r2SCAN+rVV10 predicts that a surface In atom (bonded to H and 3 P; 0.1 Å below the adsorbate-free surface's top heavy atom) beside the adsorbed product of the step H2 → H* + H* (H2 dissociates at a bond to H) on clean InP(110) slab (coverage 0.68 per nm²) (remark: the product may have lower forms) has an internuclear distance of the indium-hydrogen bond of 1.73 Å, a minimum bond distance r_min(In–P) of 2.54 Å and a longest In-P bond distance of 2.66 Å.
HSE06 on r2SCAN geometries gives a Zn atom (bonded to 4 O; 3.80 Å from the defect) at an O vacancy (charge +2; the missing O was bonded to 3 Ga; nearest metals Ga at 1.8 Å, Ga at 1.8 Å, Ga at 2.3 Å, Zn at 3.3 Å and Zn at 3.4 Å) in a-GaZnO (Ga:Zn = 1:1) (remark: such values missed their lab check; a learned potential made the glass; includes a lasting rearrangement of the glass) a ⁶⁷Zn C_Q of 12.9 MHz.